DFT results

Formula & Space group & System & Functional & dNN(Ga–F) at q = -3 [Å] & Ga displacement from the ideal lattice site, charge state -3 [Å] \\
\hline
CaF2 & Fm-3m & Ga on Ca's site & DFT-r2SCAN & 2.41 & 0.82 \\